Simulation summary

Task: estimate the DFT-r2SCAN result for near-interfacial V_O in an amorphous Al₂O₃/SiO₂ bilayer, both layers amorphous (2.1 Å into the amorphous Al2O3 from interface 1, total charge +1, reaction: H in the O vacancy → the vacancy + H on a nearby anion) (remark: one path at one site in one model; not checked against measurements).
Answer: Ea,fwd 3.00 eV

Q: What does ωB97M-V//ωB97X-D3(BJ) give for gas-phase bond cleavage in SnH₃(NCO)⁻ yielding SnH₂(NCO) + H⁻ (remark: not checked against measurements)?
A: The 0 K dissociation energy is 2.92 eV.

Q: What does ωB97M-V//r2SCAN+rVV10 give for CO₂ on unpassivated AlN(101̄0) (coverage 1.08 per nm², intact) (remark: not checked against measurements)?
A: The energy of adsorption, negative when adsorption is favorable is -2.79 eV.

Task: estimate the r2SCAN on r2SCAN+rVV10 geometries result for a Nb atom (bonded to 5 Cl, and to 3 Rh of the surface) of intact adsorbed NbCl5 on clean (111) surface of rhodium (coverage 1.01 per nm²) (remark: at best metastable, as a reacted form is lower).
Answer: net Bader charge of the niobium atom in the ground state 1.96 e, final-state partial charge on Nb from Bader analysis, including the charge of the core hole 1.52 e and adsorbate Bader electron gain in the core-hole state (overstates charge transfer) 1.24

Q: What does HSE06 (partly with r2SCAN force constants) + T-matrix and Boltzmann transport give for arsenic replacing magnesium (AsMg) in rocksalt MgO (charge +1, no free-carrier scattering, 1e20 defects/cm³) (remark: the same calculation in r2SCAN missed its lab check on dopants that give free carriers; the defect's scattering is probably a little low)?
A: The average phonon-defect scattering rate at 2 THz due to force-constant changes only is 0.034 ns⁻¹, the average phonon-defect scattering rate at 3 THz due to force-constant changes only is 0.39 ns⁻¹, the average phonon-defect scattering rate at 4 THz due to force-constant changes only is 4.2 ns⁻¹, the average phonon-defect scattering rate at 6 THz due to force-constant changes only is 130 ns⁻¹, the average phonon-defect scattering rate at 8 THz due to force-constant changes only is 59 ns⁻¹ and the average phonon-defect scattering rate at 12 THz due to force-constant changes only is 140 ns⁻¹.

Task: estimate the DFT-r2SCAN result for cubic SiC (3C, F-43m) with 3.12% of the silicon atoms replaced by gallium (1.5×10²¹ cm⁻³) (periodic array of neutral dopants, at the undoped r2SCAN lattice) (remark: not checked against measurements).
Answer: change in the Fermi level's distance below the VBM on including SOC (rigid bands of the undoped host holding as many holes) 0.005 eV

Task: estimate the RPBE ΔSCF on r2SCAN+rVV10 geometries result for a C atom (bonded to 2 O, and to 2 Mo of the surface) of intact adsorbed CO2 on Mo(110) surface with a 1/2 ML (2×1) oxygen overlayer in threefold sites (coverage 0.89 per nm²) (remark: not checked against measurements).
Answer: C 1s BE shift from C with 2 bonded O neighbors in CO₂ vapor (WF of the adsorbate-free surface added) -6.25 eV

Task: estimate the HSE06 on r2SCAN geometries result for an O atom (bonded to 2 In and 2 Ga at 1.88 to 2.38 Å) in amorphous In-Ga oxide (In:Ga = 2:1) (defect-free, quenched sample 1) (remark: such values missed their lab check; a learned potential made the glass).
Answer: C_Q (e²qQ/h) of ¹⁷O -2.11 MHz

Task: estimate the r2SCAN+rVV10 result for one Mn atom on free-standing graphene with a divacancy whose 4 rim atoms are replaced by N (remark: not checked against measurements; the atom falls into the opening, which then holds it; leaving the opening costs more).
Answer: ΔE‡ for passage through the sheet, relative to the landing site 0.00 eV

Task: estimate the RPBE on rescaled r2SCAN geometries result for an unsupported 0.27-nm-thick nanosheet with (112̄0) faces, made of Ru (P6₃/mmc) (2 atomic layers) (remark: this method missed its lab check on elements' work functions).
Answer: work function 4.36 eV

Task: estimate the DFT-r2SCAN result for extra H atom at an interstitial site near the amorphous HfO₂/amorphous Al₂O₃ interface (0.3 Å into the amorphous Al2O3 from interface 2, bonded to 1 O at charge +1, bonded to 2 Hf at charge -1) (remark: one site in one model; a metastable level in HSE06; not converged with the cell's size; the same calculation in HSE06 missed its lab check).
Answer: ε(0/-1) − E_VBM, a-HfO₂ 0.70 eV

Q: What does optB88-vdW on rev-vdW-DF2 geometries give for an ordered monolayer of the phosphonic acid C6H7O3P (R-PO(OH)2 → RPO3H* + ½ H2, R = phenyl) on (111) face of bare gold (3.43 molecules per nm², 1 per cell) (remark: not checked against measurements; without the herringbone reconstruction)?
A: The monolayer formation energy per molecule from the uncoated substrate and the vapor (negative values favorable) is -0.87 eV.